We ran PBEsol on r2SCAN+rVV10 geometries on a free-standing (001) film of 12 cation layers cut from polar orthorhombic (Pca21) ZrO2 (polar axis c, 1×2 cell, with 1 × (O²⁻ added on the positive face and O²⁻ taken off on the negative face) per 53 Å² cell) (remark: not checked against measurements; rough, as the bare film leaves this phase) and found that its energy change relative to the bare film per pair of surface charges added (negative = favorable) is 1.968 eV.
We ran HSE06 on r2SCAN+rVV10 geometries on a freestanding (001)-oriented HfO₂ thin film 6 cation layers thick, cut from the ferroelectric orthorhombic Pca2_1 phase (polar axis c, with 2 × (O added as a peroxide) on each face per 26 Å² cell, faces named by its polarization as cut) (remark: not checked against measurements; the film left that phase as it relaxed, and what it became depends on the search; rough, as the bare film leaves this phase) and found that its surface peroxide formation energy E_f per extra O atom (bare slab reference, O₂ reservoir, negative if favorable) is 0.493 eV.
We ran r2SCAN+rVV10 on a freestanding (001)-oriented Hf₀.₅Zr₀.₅O₂ thin film 6 cation layers thick, cut from the ferroelectric orthorhombic Pca2_1 phase (polar axis c, Hf and Zr in alternate planes, with 1 × (O²⁻ added on the positive face and O²⁻ taken off on the negative face) per 26 Å² cell, faces named by its polarization as cut) (remark: not checked against measurements; the film left that phase as it relaxed, and what it became depends on the search; rough, as the bare film leaves this phase) and found that its energy change relative to the bare film per pair of surface charges added (negative = favorable) is -0.440 eV.